DFT results

[DFT (r2SCAN)] TaRuIrPt [Pmmm] (remark: metallic, and in good metals electrons carry most of the heat): Pugh's ratio B/G = 1.62, compressional wave velocity = 5.58 km s⁻¹, S-wave velocity VS = 3.24 km s⁻¹, mean acoustic wave velocity = 3.60 km s⁻¹, Debye temperature θD = 436 K, glass limit of κ_lat = 1.1 W m⁻¹ K⁻¹
[r2SCAN + spin-orbit coupling] Cs₃Ge₂Cl₉ [P3m1]: valence-band spin splitting Δv = 2 meV, energy separation of the spin-split conduction bands = 0.00 meV
[r2SCAN+rVV10] C₈H₈ClIO [P2₁/c]: number of electrons in occupied 5p states per I atom = 5.0, I 5p-band center vs. VBM (occupied states) = -1.33 eV, number of electrons in occupied 3p states per Cl atom = 5.1, Cl 3p-band center vs. VBM (occupied states) = -3.10 eV
[DFT (r2SCAN)] Ag₃IrBr₂F₆ [C2/m]: number of electrons in occupied 4d states per Ag atom = 9.8, Ag 4d-band center vs. VBM (occupied states) = -2.25 eV, number of electrons in occupied 5d states per Ir atom = 6.2, Ir 5d-band center vs. VBM (occupied states) = -4.34 eV, number of electrons in occupied 4p states per Br atom = 5.4, Br 4p-band center vs. VBM (occupied states) = -2.64 eV
[DFT (r2SCAN)] Ti₅NbCo₆ [Immm]: Vzz(Nb) = -0.67 ×10²¹ V/m², ηQ(Nb) = 0.17, modulus of the niobium nuclear quadrupole coupling e²Qq/h = 5.21 MHz, frequency of the uppermost Nb NQR line = 0.867 MHz
[r2SCAN+rVV10] Mg₅O(OH)₈ [P-3m1]: number of electrons in occupied 2p states per O atom = 5.3, O 2p-band center vs. VBM (occupied states) = -2.61 eV, number of electrons in occupied 1s states per H atom = 0.3, H 1s-band center vs. VBM (occupied states) = -5.80 eV
[DFT (r2SCAN)] Cu3Nb(PO4)4 [Pm]: spin polarization ratio at the Fermi level = 100 %
[DFT (r2SCAN)] Sr₃Ag₂Au₉ [Immm]: ρλ figure of merit along the worst transport axis = 33.8 ×10⁻¹⁶ Ω m²
[r2SCAN+rVV10] La4SbSeS2 [P2/m]: N(EF) including spin-orbit coupling = 0.44 per eV per atom
[DFT (r2SCAN)] Al4GeS7 [Pmn21]: mean Bader atomic volume of aluminum = 5.2 Å^3, mean Bader atomic volume of germanium = 26.1 Å^3, mean Bader atomic volume of sulfur = 33.7 Å^3
[DFT (r2SCAN)] AcZn₂AlSi [Imm2]: Ac 6d contribution to N(EF) in states per eV per Ac atom = 0.33, Ac 5f contribution to N(EF) in states per eV per Ac atom = 0.12, Zn 3d contribution to N(EF) in states per eV per Zn atom = 0.008, Al 3p contribution to N(EF) in states per eV per Al atom = 0.17, Si 3p contribution to N(EF) in states per eV per Si atom = 0.22
[DFT (r2SCAN)] half-Heusler VCoSb: magnetic moment = 0.33 μB/atom; vs experiment: saturation moment per atom 0.06 μB (C1_b half-Heusler)